At the PBEsol level, Fe2Co3Ga (P-3m1) (under biaxial strain of +3% in the (0001) plane, other dimensions fixed) shows a mean distance to the nearest neighbour of 2.417 Å, a shortest distance from Co to its first shell of neighbours of 2.395 Å and a longest distance from Co to its first shell of neighbours of 2.868 Å.